Simulation summary

| Formula | Symmetry | Theory | K$_0$ [GPa] |
|---|---|---|---|
| Sc4CoZn3 | P4/mmm | r²SCAN | 86 |